crystal, symmetry, system, functional, mean lattice constant a (of the host's cell) [Å]
Cu, Fm-3m, "ordered alloy with Os on 1 of 16 Cu sites, neutral Cu15Os cell of symmetry Im-3m", DFT (PBEsol), 3.586